Calculated properties

Crystal, Space group, Case, Theory, Result
SnSiO4, Pmn21, "+1.5% biaxial strain in the (100) plane, other dimensions held", DFT (LDA), "energy relative to the unstrained cell 6.781 meV/atom; mean in-plane stress, positive in tension 7.048 GPa"
cubic antiperovskite Ca3SbN, -, +1% uniaxial strain along [110], PET-OMat-S (machine-learned potential), "energy relative to the unstrained cell 0.806 meV/atom; uniaxial stress, positive in tension 1.106 GPa"
In2GaAlO6, P-6m2, -4.5% biaxial strain in the (0001) plane, DFT (LDA), "energy relative to the unstrained cell 60.59 meV/atom; mean in-plane stress, positive in tension -21.32 GPa"
Al4Sb3As, Amm2, +1.6% biaxial strain in the (001) plane, DFT-PBE, "energy relative to the unstrained cell 3.642 meV/atom; mean in-plane stress, positive in tension 1.278 GPa"
WMoS4, -, "two-dimensional (2D) nanosheet, +3% uniaxial strain in its plane, at right angles to a shortest lattice vector", PET-OMat-S (machine-learned potential), "energy relative to the unstrained cell 9.324 meV/atom; uniaxial stress, positive in tension 3.384 N/m"
SnSi2C3, P3m1, "-3% biaxial strain in the (0001) plane, other dimensions held", revTPSS, "energy relative to the unstrained cell 32.72 meV/atom; mean in-plane stress, positive in tension -14.74 GPa"
MgZnO2, P3m1, +1.5% uniaxial strain along [0001], rigid-ion Morse (force field), "energy relative to the unstrained cell 0.665 meV/atom; uniaxial stress, positive in tension 1.246 GPa"
Sn3STe2, P-3m1, -1% uniaxial strain along [0001], DFT-PBE, "energy relative to the unstrained cell 0.436 meV/atom; uniaxial stress, positive in tension -0.442 GPa"
Si2GeO6, C222, "+2% biaxial strain in the (010) plane, other dimensions held", DFT (LDA), "energy relative to the unstrained cell 9.610 meV/atom; mean in-plane stress, positive in tension 5.526 GPa"
CdHgSSe, R3m, -4.5% biaxial strain in the (0001) plane, Stillinger-Weber (force field), "energy relative to the unstrained cell 40.80 meV/atom; mean in-plane stress, positive in tension -5.668 GPa"
Co2Cu3Al2, R3m, -0.5% biaxial strain in the (0001) plane, EAM (force field), "energy relative to the unstrained cell 0.338 meV/atom; mean in-plane stress, positive in tension -0.835 GPa"
Sr2HfTiO6, P4/mmm, +1% uniaxial strain along [110], PET-MAD-S 1.6 (machine-learned potential), "energy relative to the unstrained cell 1.195 meV/atom; uniaxial stress, positive in tension 2.938 GPa"